With r2SCAN, we obtain for TaNb (space group Pm-3m, cubic) (remark: doubtful: it includes the strain energy of another functional's geometry) an enthalpy of mixing ΔH<sub>mix</sub> with respect to pure Im-3m niobium and Im-3m tantalum of 2.272 meV per atom.